Computed values

crystal & space group & case & method & remark & result & expt. \\
\hline
Lu2V2Si3O12 & I41/acd & - & r²SCAN+U+rVV10 & - & G 86 GPa; Young modulus 222 GPa & - \\
Dy15SbO24 & R3 & - & r2SCAN meta-GGA & - & compression modulus 147 GPa & - \\
Ba2IrNbO6 & P63mc & - & HSE06 hybrid DFT & - & calculated smallest direct band-gap energy E$_{g}$,dir 3.30 eV; calculated fundamental gap including spin–orbit effects 3.05 eV; crystal density 8.02 g/cm³; energy relative to competing phases 9 meV atom⁻¹ & - \\
Li2ZnSe2 & Pmm2 & (010) surface & r²SCAN+rVV10 & may be polar & surface energy γ 0.53 J/m2 & - \\
bismuth orthoborate (BiBO$_{3}$) & P2$_{1}$/c, monoclinic & - & r2SCAN meta-GGA & with most of the surface rearranged & surface energy weighted by Wulff facet area fractions 0.33 J/m2; proportion of the equilibrium particle surface occupied by the dominant facet type 49 %; Wulff shape flatness 1.76; elongation of the equilibrium crystal shape 1.24; formation energy of a 5-nanometer particle -1.895 eV/atom & - \\
Cs3NaCu2Te2S & Cmcm & - & r²SCANh & - & calculated energy band gap 2.43 eV & - \\
Cu6 F24 Li1 Tl8 Y1 & Pm-3, cubic & - & HSE06 hybrid DFT & - & calculated energy band gap 3.56 eV & - \\
Ni4 Sc1 Si1 & Cmmm, orthorhombic & (201) face, spin-restricted & r2SCAN meta-GGA & - & work function φ 4.55 eV & - \\
ScRu2B2 & Fddd & (111) surface & r2SCAN meta-GGA & - & surface energy γ 2.02 J/m2 & - \\
Ba4 Na2 O5 & R-3m, rhombohedral & - & HSE06 hybrid DFT & - & calculated smallest direct band-gap energy E$_{g}$,dir 4.20 eV & - \\
BN & P-62c & - & r²SCAN+rVV10 & - & calculated energy band gap 4.52 eV & BN (hexagonal, P63/mmc): band gap 5.97 eV (bulk) \\
PrCu16Zn7AlGe7S32 & P1 & - & B3LYP & - & average volume per atom 20.2 Å³/atom & - \\